Computed values

[r2SCAN+rVV10] F2 adsorbed on bare Ti(0001), coverage 0.84 per nm², reacted: split into 2 × F (on Ti), 1 F-F bond opened (remark: the slab's magnetism is unchecked; the slab's magnetism is probably much exaggerated): adsorption-induced work function change = -0.04 eV, modulus of the adsorbate's Hirshfeld-projected spin magnetic moment = 0.12 μB
[r2SCAN+rVV10] HF adsorbed on the bare (111) facet of Al, molecular adsorption, coverage 0.91 nm⁻²: adsorption-induced work function change = 0.57 eV